compound; symmetry; case; theory; remark; result
SnGe3Se3Te; Pm; -0.8% biaxial strain in the (001) plane; rVV10; -; calculated Eg (direct) 0.562 eV
BiGaMg2O6; R3; -; PBEsol; -; "elastic stiffness constant C13 92.13 GPa; elastic stiffness constant C33 247.5 GPa; elastic stiffness constant C44 76.73 GPa; Poisson's ratio νH in the Hill approximation 0.281; longitudinal wave velocity of the polycrystalline aggregate 6.371 km s⁻¹; transverse sound velocity vt of the polycrystalline aggregate 3.517 km s⁻¹"
Zn4MgTe4S; I-4; -; PBEsol; -; "softest optical mode frequency at q = 0 (negative if unstable) 60.85 cm-1; average ε∞ 7.912; orientationally averaged refractive index in the long-wavelength limit 2.813"
Bi2Ba5O2; P4/mmm; -; HISS+SOC; doubtful: the gap is so narrow that the bands may be inverted; orientationally averaged effective hole mass (harmonic average) 0.135 mₑ